crystal & symmetry & method & remark & total energy with respect to the P-3m1 configuration with 25% unlike-atom pairs [meV atom⁻¹] \\
\hline
SrCaO2 & P-3m1 & DFT-LDA & doubtful: it includes the strain energy of another functional's geometry & 0.749 \\